Calculations on Mn<sub>2</sub>Ni<sub>6</sub>O<sub>18</sub>PbTe<sub>3</sub> [P6<sub>3</sub>/m] with r²SCAN+U yield a mass density of 6.72 g/cm³ and an energy relative to the most stable decomposition products of -15 meV atom⁻¹.
Calculations on NbS<sub>3</sub> (niobium trisulfide) [P2<sub>1</sub>/m] with r²SCAN+D4 yield a mass density of 4.08 g/cm³, an energy relative to the most stable decomposition products of 52 meV atom⁻¹ and a total DOS at the Fermi energy of 0.20 per eV per atom. When NbS3 (distorted ZrSe3 type, P-1) is measured, the density is 4.143 g/cm³.